Simulation summary

[LDA] LaZr2Sn [Cmcm, orthorhombic], (001) face, film 8.8 angstroms in thickness: density of states within about 0.2 eV of the Fermi level = 1.405 states/eV per atom
[r²SCAN] CuSn4 [P4/nbm, tetragonal], (101) face, film 6.4 angstroms in thickness: density of states within about 0.2 eV of the Fermi level = 0.423 states/eV per atom
[r2SCAN+D3(BJ)-ATM+SOC] BaAu4As2 [C2/m, monoclinic], (100) face, film 8.0 angstroms in thickness: density of states within about 0.2 eV of the Fermi level = 0.197 states/eV per atom
[r²SCAN] TaW3N4 [P-6m2, hexagonal], (11-20) face, film 7.2 angstroms in thickness: density of states within about 0.2 eV of the Fermi level = 0.403 states/eV per atom